DFT results

Ba2PN3 (Cmcm) was studied in DFT-r2SCAN, where its total (electronic + ionic) dielectric constant equals 18.

Within DFT-r2SCAN, CsErZnTe3 (Cmcm) (remark: 4f moments left out) is found to have a net spin moment of 0.0 μB/atom.

MoCrB2 (I41md) was studied in DFT-PBE, where its net spin moment equals 0.0 μB/atom.

Within r2SCAN, of the electrons alone, at long wavelengths, BiInTe3 (R-3m) is found to have an optical anisotropy Δn of 0.474 and a real part of the refractive index of 4.474.

Within PET-MAD, anharmonic (SCPH), on a structure that the potential relaxed and DFT didn't, SrBiO2Cl (Cmcm) (temperature: 300) is found to have a minimum static SCPH frequency in the supercell at room temperature with a machine-learning interatomic potential of 11 cm⁻¹, a static-limit frequency of the lowest-lying mode that doubles the unit cell, from SCPH at room temperature with a machine-learned force field of 17 cm⁻¹, a lowest static optical phonon frequency at Γ, if that mode is polar (SCPH, ML potential, 300 K) of 79 cm⁻¹, a σ^A(300 K) from SCPH using an ML potential of 0.23, a vibrational free energy at room temperature from SCPH with a machine-learned potential of -6.9 meV/atom and a minimum T with no imaginary phonon modes (SCPH + MLIP) of 0.0 K.

BaPbSi2O6 (Cmcm) was studied in r2SCAN, averaged at 300 K, where its ⟨mh*⟩ equals 3.58 m_0.

Within r2SCAN+rVV10, CsZnPSe4 (I222) is found to have a net spin moment of 0.0 μB/atom.

CsLiBe2Cl6 (P1) was studied in r2SCAN+rVV10, where its ρ equals 2.65 g/cc, its E_hull (compound itself excluded from the hull) equals 0 meV/atom and its E_coh equals 3.77 eV/atom.